| Formula | System | Theory | Remark | Result |
|---|---|---|---|---|
| gaseous Cr(acac) | name: (acetylacetonato)chromium | ωB97X-D3(BJ) | - | Cr–O distance (center to ligand) 2.038 angstrom; ∠O–Cr–O 99 ° |
| gaseous CrO2Cl(NH2) | name: amidochlorodioxochromium | ωB97X-D3(BJ) | - | Cr–O distance (center to ligand) 1.539 angstrom; r(Cr-Cl) 2.143 angstrom; r(Cr-N) 1.771 angstrom; θ_Cl-Cr-N 110 °; θ_Cl-Cr-O 109 °; θ_N-Cr-O 109 ° |
| gaseous CrOBr⁺ | triplet, cation of: bromooxochromium | ωB97X-D3(BJ) | a ground state's spin is unsure | r(Cr-O) 1.500 angstrom; r(Cr-Br) 2.210 angstrom; θ_Br-Cr-O 124 ° |